rev-vdW-DF2 gives a (1 0 0) slab of NbWSi$_{4}$ (C2/m) (8.0 Å thick layer) a work function φ of 4.4 eV.

r2SCAN predicts that the Al$_\text{Zn}$ defect (site 4 of 5) in 15R-zinc monosulfide (R3m) (substitution level 1/20) has an a-axis lattice constant of 3.823 Å, a c of 46.66 Å, a mean dopant–neighbour distance over the 4 closest atoms of 2.286 Å and a volumetric strain based on volume per atom of 0.580 %.

r2SCAN+D3(BJ) predicts that Cd2I3Cl (R-3m) has a volume of 34 Å³ per atom.

PBE predicts that Ti$_{2}$MnBe (Fm$\bar{3}$m) has a density of states within about 0.4 eV of the Fermi energy of 0.636 states/eV per atom.

PBE gives a (0 0 1) slab of YSc$_{2}$N$_{3}$ (Immm) (9.8 Å thick layer) (remark: doubtful: it includes the strain energy of another functional's geometry) a surface energy σ of 2.8 J m⁻².

PBE predicts that a (11$\bar{2}$0) slab of CaCd$_{2}$P$_{2}$ (P$\bar{3}$m1) (6.5 Å thick layer) has a surface energy σ of 0.7 J m⁻².

SevenNet-0 (machine-learned potential) predicts that a (1 0 0) slab of ZrGeSb (P4/nmm) (5.7 Å thick layer) has a surface energy σ of 1.1 J m⁻².

r2SCAN predicts that a (11$\bar{2}$0) slab of AlVC$_{2}$ (R3m) (9.8 Å thick layer) has a CBM depth below vacuum of 3.8 eV.

PBEsol gives the (11-20) surface of LaNi2Si (R-3m) (8.0 Å film) a mean NN distance of 2.447 Å, an extent of the slab's atomic coordinates along the surface normal of 6.121 Å and a min. internuclear distance of 2.286 Å.

PBE gives hafnium titanate (HfTiO$_{4}$) (Pmmm) a volume of 12 Å³ per atom.

PBE predicts that a (100) slab of cobalt monogermanide (CoGe) (around 11 Å in thickness) has a work function φ of 4.5 eV.

PBE predicts that a (11$\bar{2}$0) slab of LiNbS$_{3}$ (R3c) (9.5 Å thick layer) has a surface energy σ of 0.2 J m⁻².